Simulation summary

formula	space group	system	method	remark	result
orthorhombic Ga$_{2}$Nb$_{2}$GeSi	Pmma, #51	-	r2SCAN	-	magnetic moment 0.00 μB/atom
rhombohedral W$_{2}$O$_{9}$B$_{2}$	R32, #155	(0001) slab	r2SCAN+rVV10	-	semilocal IP 8.01 eV; CBM depth below vacuum (semi-local functional) 5.64 eV
ThTaN3	Pnma	(001) surface	r2SCAN	-	surface energy γ 1.52 J m⁻²
tetragonal GaCo$_{2}$Ta$_{2}$Sb	P-4m2, #115	(001) slab, NM calculation	r2SCAN+rVV10	may be polar	surface energy γ 2.72 J m⁻²
Li2CdGeO4	I-42m	face: (0 0 1)	a learned potential, on slabs that it relaxed and DFT didn't	-	area-weighted surface energy of the Wulff shape (MLIP-relaxed slabs, no DFT relaxation) 1.16 J m⁻²; percentage area of the dominant form in the equilibrium habit, from slabs optimised with a machine-learned interatomic potential and not DFT 63 %; equilibrium morphology flatness from MLFF-optimised slabs without DFT re-optimisation 1.22; Wulff shape elongation (MLIP-relaxed slabs, no DFT relaxation) 1; ECS sphericity from MLFF-relaxed slabs without DFT relaxation 0.92; A({001})/A$_{total}$ in the Wulff construction (slabs relaxed by MLIP only, not DFT) 19 %
Ca5Zn7Mo6O30	P-1	-	HSE06	-	calculated band gap E$_{g}$ 4.09 eV
tetragonal Ga$_{5}$AgTe$_{8}$	P-42m, #111	-	HSE06+D3	-	calculated band gap E$_{g}$ 1.00 eV
Hf2GaGe2Te	Cmcm	(010) surface	r2SCAN+rVV10	-	surface energy γ 0.35 J m⁻²